First-principles data

| formula | space group | case | method | remark | result |
|---|---|---|---|---|---|
| alpha-quartz SiO2 | P3221 | Zr on Si's site, charge -1, spin 1/2, about C2 symmetry, nucleus: Zr with 4 O at 2.00 to 2.02 Å, part of the defect and with the most spin | hybrid DFT (HSE06) | not checked against measurements; a lower, rearranged state exists | e²qQ/h (⁹¹Zr) -59.7 MHz; asymmetry parameter η 0.25 |
| pristine wurtzite ZnO(10-10) | - | reaction Zn* + CF3COOH(g) → Zn(CF3COO)* + H* (on O) at a top Zn atom (originally bonded to 3 O), 1.34 nm² cell | ωB97M-V//r2SCAN+rVV10 | not checked against measurements | ΔE_rxn for the ligand-uptake step -2.56 eV |
| hexagonal wurtzite GaN containing scandium on 33.3% of cation sites, arranged as whole columns along [0001] | - | stress-free, Ga32Sc16N48 cell, uniform polarization reversal through the layered hexagonal structure | HSE06 on r2SCAN+rVV10 geometries | not checked against measurements | transition-state energy for polarization switching, relative to the initial polar state 220.5 meV per formula unit |
| clean (110)-oriented RuAl surface | - | F atom (in F5Mo; bonded to Mo) of reacted MoF6 (split into F5Mo (on Al and Ru) and F (on Al and Ru)), coverage 1.00 per nm² | RPBE ΔSCF on r2SCAN+rVV10 geometries | not checked against measurements; other products may be lower | F 1s binding energy plus the adsorbate-free surface's work function minus the 1s binding energy of F bonded to Mo in gaseous MoF6 -4.08 eV |
| amorphous Si3N4 with surface densities of 4.3 NH2 and 4.3 NH per nm² | - | reaction [C2H2N3]* + HfCp(NMe2)3 → NMe2* + [C2H2N3]Hf(C5H5)(NMe2)2 (HfCp(NMe2)3 = (cyclopentadienyl)tris(dimethylamido)hafnium) at a full inhibitor layer of 1,2,4-triazole (bound by triazole + NH2* → C2H2N3* + NH3; 3.4 per nm²), less one molecule per cell,, 1.16 nm² cell | HSE06-D3(BJ)//r2SCAN+rVV10 | not checked against measurements; a lower path may exist; its edge-sharing tetrahedra may be unusually reactive; one patch of a glass that a learned potential made; the slab has a lower form | apparent activation energy relative to the separated reactants 1.15 eV; barrier height measured from the adsorbed state 2.39 eV |
| ion-pair production in the gas phase (e + RhO(OH)2 → RhO(OH)⁺ + OH⁻ + e) | - | - | ωB97M-V//ωB97X-D3(BJ) | not checked against measurements | 0 K thermochemical limit for the reaction 10.56 eV |
| dissociation of GeOI into GeO and I in the gas phase | - | - | r2SCAN-D4//ωB97X-D3(BJ) | not checked against measurements | BDE(0 K) 0.65 eV |
| monoclinic HfO2, space group P21/c, doped with beryllium (3.12% of cation sites) and containing 1.56% compensating oxygen vacancies | - | clamped to the polar phase's (001) plane at 0% biaxial strain, in its own lowest orientation, one quasi-random Hf31BeO63 cell | r2SCAN+rVV10 | - | CN_eff(Be) 3.0; mean bond length of beryllium atoms 1.571 Å; CN_eff(Hf) 6.6; mean bond length of hafnium atoms 2.124 Å; CN_eff(O) 3.3; mean bond length of oxygen atoms 2.096 Å |